Calculated properties

1. V₄Se₇S (space group P3m1, #156), in the ferromagnetic phase: rVV10 formation energy -0.68 eV/atom
2. PtPdTe₃Se (space group P3m1, #156): DFT-LDA formation energy -0.32 eV/atom
3. V₅Ir₄Pd (space group P4/mmm, #123): PET-MAD-S 1.6 (machine-learned potential) formation energy -0.48 eV/atom
4. HfAg4Zn (space group F-43m): DFT (PBEsol) formation energy 0.14 eV/atom
5. Ba₂TcS₄ (space group I4/mmm, #139): DFT (PBEsol) formation energy -1.38 eV/atom
6. Zr₄C₂NO (space group R3̄m, #166): SevenNet-l3i5 (machine-learned potential) formation energy -1.54 eV/atom
7. CoPt₅ (space group Cmmm, #65): PET-OMat-S (machine-learned potential) formation energy -0.06 eV/atom
8. TiAl₇ (space group Fm3̄m, #225): SevenNet-l3i5 (machine-learned potential) formation energy -0.19 eV/atom
9. zinc germanium nitride (space group R3̄m, #166): WC formation energy 0.70 eV/atom
10. WZnAl₂ (space group I4̄m2, #119): r2SCAN meta-GGA formation energy -0.13 eV/atom
11. Pb₃SnSSe₃ (space group Cm, #8): DFT (PBEsol) formation energy -0.51 eV/atom
12. RbNaRhF₆ (space group P312, #149): WC (remark: doubtful: it includes the strain energy of another functional's geometry) formation energy -2.14 eV/atom
13. Mg₂Sn₂SbPAs₂ (space group P1, #1): r2SCAN meta-GGA formation energy -0.34 eV/atom
14. NbSn₂S₆ (space group C2/m, #12): rev-vdW-DF2 formation energy -0.68 eV/atom
15. Ni5Cu2Sn (space group I4/mmm): vdW-DF-cx (remark: doubtful: it includes the strain energy of another functional's geometry) formation energy -0.04 eV/atom
16. Y₂Cu₄Bi₅ (space group I4/mmm, #139): r2SCAN meta-GGA formation energy -0.24 eV/atom